Simulation summary

With harmonic transition-state theory on r2SCAN+rVV10//rev-vdW-DF2, we obtain for CH2C(O)CHC(C)O* + O* → CHC(O)CHC(C)O* + OH* on Rh(211) (remark: the same calculation in rev-vdW-DF2 missed its lab check on barriers; the slab's lower magnetic state isn't used) a log10 of the forward rate constant in site⁻¹ s⁻¹ at 200 °C and unit coverages of -4.3, a log10 of the forward rate constant in site⁻¹ s⁻¹ at 300 °C and unit coverages of -1.2, a log10 of the forward rate constant in site⁻¹ s⁻¹ at 400 °C and unit coverages of 0.9 and a log10 of the reverse rate constant in s⁻¹ at 300 °C, per site at unit coverages of -1.9.
Calculations on scission of chemisorbed SiHOH into adsorbed OH and adsorbed SiH on CsCl-type RuSi(110) with Ru/Si termination with harmonic transition-state theory on optB88-vdW//rev-vdW-DF2 (remark: the same calculation in rev-vdW-DF2 missed its lab check on barriers) yield a log₁₀ of the forward rate constant kf (s⁻¹) at 200 °C of 1.9, a log₁₀ of the forward rate constant kf (s⁻¹) at 300 °C of 3.7, a log₁₀ of the forward rate constant kf (s⁻¹) at 400 °C of 5.0 and a log10 of the reverse rate constant in s⁻¹ at 300 °C, per site at unit coverages of 9.2.